DFT results

Q: What does HSE06-D3(BJ)//r2SCAN+rVV10 give for the reaction Si2H6(g) → SiH3* + SiH3* (dissociative adsorption; SiH3 goes to the Ga atom and SiH3 to the As atom) at two top atoms that face each other across a trough (bare Ga and bare As) on adsorbate-free GaAs(110) (1.35 nm² simulation cell) (remark: r2SCAN+rVV10 missed its lab check on barriers)?
A: The activation barrier (from the adsorbed state) is 1.54 eV, the transition-state energy (relative to the separated reactants) is 0.71 eV, the reverse barrier is 1.35 eV and the overall barrier (largest rise from any state to a later one) is 1.54 eV.

Q: What does PBEsol give for the band of the antisymmetric Ru-B stretch of B bonded to three Ru (the lower in wavenumber of 2 such; one mode per cell) at the reacting site after the step BH3 → BH2* + H* on bare (0001)-oriented Ru (slab model with a cell area of 1.0 nm²) (remark: such values missed their lab check in r2SCAN+rVV10; the product may have lower forms)?
A: The harmonic wavenumber is 408 cm-1.

Q: What does HISS give for a Si vacancy with added 4 H near the interface of HfO2/SiO2 on Si(001) (3.0 Å deep in Si, interface 1, top SiO2/Si(001) interface) (remark: one site in one model; a nearby site is lower; a lower state of another sort isn't counted; not checked against measurements)?
A: The passivation reaction energy (negative if exothermic) exchanging atoms with H2 molecules (Fermi level at mid-gap of Si) is -4.05 eV.

Q: What does optB88-vdW//rev-vdW-DF2 give for splitting of chemisorbed CH2 into adsorbed CH and a hydrogen adatom on Al-terminated Ni2Al3(10-11) (remark: not checked against measurements)?
A: The reaction energy (each species adsorbed separately) is -0.60 eV.